Calculated properties

With vdW-DF2, we obtain for CuNi2In2 (space group P-3m1) (on the lattice of CuAu2In2) a DOS near E_F (about ±0.2 eV) of 0.660 states/eV per atom.
Calculations on titanium hafnium tin sulfide (TiHfSn2S8) (space group P2/m, No. 10) with rev-vdW-DF2 yield a DOS near E_F (about ±0.4 eV) of 0.208 states/eV per atom.
Calculations on lanthanum titanium boride (LaTi2B2) (space group I4/mmm, No. 139) with HSE (remark: doubtful: it includes the strain energy of another functional's geometry) yield a formation energy from the elements of -0.20 eV/atom.
Calculations on ZnWN2 (space group P63mc) with GGA-PBEsol yield a formation energy from the elements of -0.47 eV/atom.
Calculations on ruthenium gold nickel silicide (RuAuNi4Si6) (space group Pmm2, No. 25) with OFR2 yield a calculated bandgap energy of 0.00 eV.
Calculations on Cs2GeCl2At2 (space group I4/mmm, No. 139) with r²SCAN yield a m_h* (harmonic average over directions) of 0.541 m_0, a Hill-averaged shear modulus G_H of 6.42 GPa, an E_VRH of 16.92 GPa, an elastic stiffness constant C11 of 33.50 GPa and an elastic stiffness constant C12 of 14.60 GPa.
Calculations on Pb2Cu2Cr2TeS5 (space group Pm, No. 6) with HSE yield an average volume per atom of 20.7 Å^3/atom.
Calculations on Nb5MoC3N3 (space group P3m1, No. 156) with r²SCAN yield an average volume per atom of 11.0 Å^3/atom.
With r²SCAN, we obtain for calcium cadmium oxide (Ca2CdO3) (space group P-3m1, No. 164) (using the Ca2MgO3 cell parameters) a m_h* (harmonic average over directions) of 0.791 m_0, a Hill-averaged shear modulus G_H of 84.63 GPa, an E_VRH of 221.7 GPa, an elastic stiffness constant C11 of 310.4 GPa and an elastic stiffness constant C12 of 133.6 GPa.
Calculations on Lu6AsS4 (space group Cmcm) with HSE (remark: doubtful: it includes the strain energy of another functional's geometry) yield a formation energy from the elements of -1.73 eV/atom.
Calculations on intermetallic TaCo6Ti5 (space group Cmmm, No. 65) (under 5 GPa pressure) with SevenNet-l3i5 (machine-learned potential) yield an average volume per atom of 13.0 Å^3/atom.
With GGA-PBEsol, we obtain for cesium gold arsenide (Cs5AuAs2) (space group R-3m, No. 166) a mass per unit volume of 5.466 g/cm3, an average nearest-neighbor distance ⟨d_NN⟩ of 3.225 angstrom, a unit cell dimension a of 6.148 angstrom, a unit cell dimension c of 28.16 angstrom and a Cs-site bond distance averaged over the first neighbor shell of 3.899 angstrom.
Calculations on ordered InP0.5Sb0.5 (space group P-4m2, No. 115) (under 4.5 GPa pressure) with LDA yield a calculated bandgap energy of 0.00 eV.
With GGA-PBEsol, we obtain for Fe8P2Sb5As (space group Cm, No. 8) (remark: doubtful) a formation energy from the elements of -0.13 eV/atom.
With r²SCAN, we obtain for intermetallic Mg2RuIn (space group P63/mmc, No. 194) a mass per unit volume of 5.691 g/cm3, an average nearest-neighbor distance ⟨d_NN⟩ of 2.697 angstrom, a unit cell dimension a of 4.615 angstrom, a unit cell dimension c of 8.368 angstrom and a ⟨d⟩ from the In site to its 3 NNs of 2.664 angstrom.
Calculations on Al7GaP2As6 (space group Pmm2, No. 25) with GFN1-xTB (tight binding) yield a Hill-averaged shear modulus G_H of 30.94 GPa, an E_VRH of 80.32 GPa, a ν_VRH of 0.298, a theoretical Vickers hardness (H_v, empirical model) of 4.673 GPa, a polycrystalline longitudinal sound velocity of 5.412 km s⁻¹ and a S-wave velocity of the polycrystalline material of 2.904 km s⁻¹.